cubic Sr3Ta4O12 (Im-3, No. 204), neutral V_O defect, simulation box of 38 atoms by r²SCAN -> DOS near EF (about ±0.4 eV) 0.195 states/eV per atom
rhombohedral La8AsSe4S3 (R-3m, No. 166), Y_La defect (next to 3 S and 3 Se), 1-in-16 replacement by r²SCAN (remark: doubtful) -> cell length c 20.98 Å
Ta2O5 (Pmmn), In substituting for Ta, 25% In by r²SCAN (remark: doubtful: the moment doesn't fit the electron count, so bands are partly filled on this k-mesh) -> total spin magnetic moment of the cell 1.267 μ_B, largest atomic spin magnetic moment 0.849 μ_B
tetragonal SrZn2InGa (I4mm, No. 107) by GGA-PBEsol -> elastic constant C33 88.88 GPa, elastic constant C44 19.97 GPa, Poisson's ratio (Hill) 0.302, vL (polycrystal) 3.766 km s⁻¹, vt (polycrystal) 2.007 km s⁻¹, Debye temperature (elastic) 240.0 K
Y4Ag3Ga (R-3m), neutral Ag vacancy (site 1 of 2), 32-atom cell, from the pure elements by rMS-RPBEl (remark: doubtful: it includes the strain energy of another functional's geometry) -> energy of formation 1.5 eV
Ca2Au2Al, (100)-oriented film, film thickness ~15 Å, plane indexed on the ordered lattice by r²SCAN -> DOS near EF (about ±0.2 eV) 0.476 states/eV per atom
hexagonal NbW3S4Se4 (P-6m2, No. 187), neutral V_S defect (next to 3 W), simulation box of 36 atoms by rev-vdW-DF2 -> DOS near EF (about ±0.4 eV) 0.295 states/eV per atom
rhombohedral ordered Cd0.2Zn0.8S0.4Te0.6 (R3m, No. 160), (11-20) face, thickness t = 8.3 Å by GGA-PBEsol -> surface formation energy 0.3 J/m^2
orthorhombic BeHg3Te2S2 (Cmm2, No. 35) by GGA-PBEsol -> volume 26 Å3/atom
PbZrO3 (Imma), Ga substituting for Pb, 1 in 8 by LC-ωPBE (remark: doubtful) -> calculated widest DOS gap near the Fermi level EF 6.795 eV
tetragonal BaAu2GaAl (I-4m2, No. 119) by r2SCAN+SOC -> DOS near EF (about ±0.4 eV) 0.489 states/eV per atom
monoclinic TaW3S7Se (Pm, No. 6), neutral V_S defect (site 6 of 7), simulation box of 24 atoms by HSE06+D3(BJ) -> DOS near EF (about ±0.4 eV) 0.208 states/eV per atom
RhPt3 (Pm-3m) by GGA-PBEsol -> DOS near EF (about ±0.2 eV) 1.765 states/eV per atom, average Fermi velocity 3.561 10⁵ m/s
Y2NiAs2 (P63/mmc), Sc substituting for Y, 1 in 12 by GGA-PBEsol -> substitution energy 0.4 eV
Sc4PdZnGa2, (11-20)-oriented film, ≈9-Å-thick layer, film plane {110} in the underlying cubic frame by GGA-PBEsol -> E_vac − EF 3.7 eV
rhombohedral TiMoC2 (R-3m, No. 166), (10-10) face, thickness t = 3.5 Å by r²SCAN -> surface formation energy 2.8 J/m^2
LaAg6Al6 (C2/m), neutral Ag vacancy (site 1 of 3), 26-atom cell, from the pure elements by HSE (remark: doubtful: it includes the strain energy of another functional's geometry) -> energy of formation 0.7 eV
orthorhombic Ca3Zn (Pnma, No. 62), (100) face, thickness t = 7.9 Å by r²SCAN -> E_vac − EF 2.5 eV
tetragonal Mn5Fe2Ni3 (P4/mmm, No. 123) by MEAM (force field) -> volume 12 Å3/atom
orthorhombic Mg4La2NiAu (Amm2, No. 38), (010) face, thickness t = 11.0 Å by r²SCAN -> DOS near EF (about ±0.2 eV) 0.661 states/eV per atom
Cs2VCl4Br2 (I4/mmm), (100) surface, 11.0 Å film by HSE12s -> largest atomic spin magnetic moment 1.040 μ_B
hexagonal TaWCo4 (P63mc, No. 186), (10-10) face, thickness t = 4.0 Å by GGA-PBEsol -> DOS near EF (about ±0.2 eV) 1.249 states/eV per atom, spin polarisation near the Fermi level -7.84 %, largest atomic spin magnetic moment 0.915 μ_B
monoclinic Li6VSbO8 (P2, No. 3) by GGA-PBEsol -> alloy formation enthalpy from the P2/c parent compounds Li3VO4 and Li3SbO4 7.684 meV per atom
CdHg3Zn2S6 (P3m1) by SOGGA -> calculated HOMO-LUMO gap 0.177 eV
SrRuGe3 (I4mm), (100) surface, 11.1 Å film by HSE -> DOS near EF (about ±0.2 eV) 0.408 states/eV per atom
cubic MgSc3S (Pm-3m, No. 221) by HISS -> DOS near EF (about ±0.4 eV) 0.527 states/eV per atom, modulus of rigidity (Hill average) 55.07 GPa, isotropic Young's modulus in the Voigt–Reuss–Hill (VRH) scheme 132.9 GPa, elastic constant C11 182.2 GPa, elastic constant C12 22.17 GPa, elastic constant C44 42.70 GPa
tetragonal K2CaMgAs2 (P-4m2, No. 115), Si_As defect, 1-in-8 replacement by MS0 (remark: doubtful: it includes the strain energy of another functional's geometry) -> substitution energy 2.7 eV
hexagonal CrRu3 (P63/mmc, No. 194), (0001) face, thickness t = 4.2 Å by GGA-PBEsol -> E_vac − EF 5.0 eV
Nb2AlC MAX phase, Sn_Al defect, 1-in-8 replacement by r²SCAN -> DOS near EF (about ±0.4 eV) 0.351 states/eV per atom
monoclinic ZnInGaSnN4 (Pm, No. 6) by r²SCAN -> volume 14 Å3/atom
monoclinic Hf3S2SeTe3 (Cm, No. 8), neutral V_Hf defect (next to 3 S, 2 Se and 1 Te), 27-atom host supercell, chemical potentials taken from the elemental phases by MS0 (remark: doubtful: it includes the strain energy of another functional's geometry) -> energy of formation 4.9 eV
monoclinic Y7CoIrTe2 (Cm, No. 8) by PBEsol+DMFT -> largest long-lived d-shell local moment in the paramagnetic state 0.165 μ_B, largest instantaneous d-shell magnetic moment 1.459 μ_B, mass enhancement factor 1.053